[DFT-r2SCAN] Ca2Ir2Ga3Al (space group Cm): Vzz at the Al nucleus = 3.78 ×10²¹ V/m², EFG asymmetry parameter η at the Al site = 0.07, modulus of the aluminum nuclear quadrupole coupling e²Qq/h = 13.4 MHz, position of the highest-frequency peak in the aluminum NQR spectrum = 4.01 MHz